DFT results

We ran TASK on the (001) CdAs2 surface in P4_12_12 (thickness t = 10.3 Å) and found that its E_vac − E_CBM is 2.8 eV. When the (010) Cd2ZnSe3 surface in Imm2 (thickness t = 6.3 Å) is calculated with HSE12, the E_vac − E_CBM is 3.5 eV.